First-principles data

formula & case & functional & remark & transition level above valence band of amorphous InGaZnO4 (+4/+3) [eV] \\
\hline
O vacancy with added N near the amorphous SiO$_2$/amorphous InGaZnO$_4$ interface & 0.3 Å into the a-SiO$_2$ from interface 1 & HISS & one site in one model; the passivant doesn't stay bonded at the defect; a nearby site is lower; a lower state of another sort isn't counted; includes a wider rearrangement of the stack; an unsure charge correction; its depth differs with its charge; the same calculation in HSE06 missed its lab check & 1.15 \\